GFN1-xTB (tight binding) predicts that Ge1 Si1 (space group No. 51) (under biaxial strain of +2.4% in the (100) plane) has a volume per atom of 24 Å³/atom.

rev-vdW-DF2 predicts that orthorhombic GeS (space group Pnma) (+3% biaxial strain in the (100) plane, other dimensions held) has a strain energy of 10.68 meV/atom and a ⟨σ∥⟩ (tension positive) of 2.659 GPa.